First-principles data

compound & space group & functional & remark & Cd$_4$SSeTe$_2$–Zn$_4$SSeTe$_2$ mixing energy (Amm2 endmembers as reference) [meV atom⁻¹] \\
\hline
ordered Zn0.75Cd0.25S0.25Se0.25Te0.5 & No. 38 & r²SCAN & doubtful: it includes the strain energy of another functional's geometry & 6.909 \\